DFT results

crystal  symmetry  case  method  remark  theoretical E_gap [eV]  observed
CuPt-ordered GaInSb₂  -  -  PBEsol+D3  -  0.00  Ga0.5In0.5Sb (alloy, F-43m): band gap = 0.34 eV
V3S2Te4  P3m1  spins alternating (11-20) planes  rev-vdW-DF2  -  0.00  -
Pt2RhCoAl4  Cmmm  -  DFT (PBEsol)  -  0.00  -
Lu3Sb2Te  P63/mmc  -  TM  -  0.00  -
Sb2Si3S9  P63/m  -1% biaxial strain in the (0001) plane  DD-PBE0  -  2.84  -
Rb₂SiH₅F  I4mm, no. 107  -  HSE06 hybrid DFT  -  3.89  -
SnZnCu₂S₄  I-42m, no. 121  -  HSE06 hybrid DFT  -  1.32  -
Ga2AsTe  P63/mmc  -  r2SCAN meta-GGA  -  0.00  -
MoRu₂CrN₄  P-3m1, no. 164  -  DFT (PBEsol)  -  0.00  -
MnP-type ZrTe  Pnma  at 1 GPa  HSE12s  -  0.00  -
UAsSb  P4/nmm  -  PBEsol+D3(BJ)  -  0.00  -
AlTi₄C₂O  P-6m2, no. 187  -  HISS  -  0.00  -
Al₂AsSb  Aem2, no. 39  -  HSE06 hybrid DFT  -  1.65  -
NaCsBr₂  P4/nmm, no. 129  -0.75% isotropic strain within the (001) plane  r2SCAN meta-GGA  -  4.75  -
PbHg2S2Se  C2  -  B3LYP  -  2.23  -
ZnMnSc₆N₂  R32, no. 155  -  M06-SX  -  0.00  -
graphite (C)  P6₃/mmc, no. 194  uniaxial strain ε = -0.75% along [1-100]  DFT-LDA  -  0.00  unstrained C (graphite, P63/mmc): band gap = 0.0 eV (0 K)
HgCd₇Se₇Te  P3m1, no. 156  -  HSE06 hybrid DFT  -  0.64  -
Rh4Cu6NiRu  P-1  -  HSE12s  -  0.00  -
WTa2S4Se2  P-6m2  -3% biaxial strain in the (0001) plane  r2SCAN+D3(BJ)  -  0.00  -
Li2HfF6  P-31m  -  DFT-LDA  -  7.56  -
SiGeC₂  P3m1, no. 156  under an applied pressure of 4 GPa  r2SCAN0  -  3.57  -
Na2SiMoN4  I-4  -  HSE06 hybrid DFT  -  3.50  -
Ta3NbSn2Se12  P1  -  HSE12s  -  1.02  -
CuZnGa₂In₂O₈  Pm, no. 6  -  r2SCAN meta-GGA  doubtful: the gap is so narrow that the bands may be crossed or inverted  0.12  -
NiMgO₂  Pmmm, no. 47  -  CAM-B3LYP  -  7.82  -
La2PdAs2  P63/mmc  +2% biaxial strain in the (0001) plane  r2SCAN meta-GGA  -  0.00  -
Ba₂Si₃O₈  P2₁, no. 4  +1.5% isotropic strain within the (001) plane  GW (G₀W₀@PBEsol)  -  6.68  -
Ca₂Ge₄Se₃S₃  P2/m, no. 10  same cell size and shape as Ca₂Sn₄Se₃S₃  r2SCAN meta-GGA  -  0.78  -
Bi₂AuK₂Cs₃  R-3m, no. 166  sheared by +3.6% between the [0001] and [11-20] axes  HSE06 hybrid DFT  -  0.97  -
C₂₀H₈S₂  P2₁/c, no. 14  under an applied pressure of 3 GPa  DD-r2SCANH  -  2.96  -
La2Cu2Au3  C2/m  -  WC  -  0.00  -